Computed values

DFT-r2SCAN gives the cesium potassium titanium oxide Cs5KTi2O7 (P-1) a total magnetic moment per atom of 0.0 μB/atom.

r2SCAN+rVV10 predicts that the (0001) surface of PbBi2Se4 (R-3m) has an ionization potential (IP) of 6.2 eV.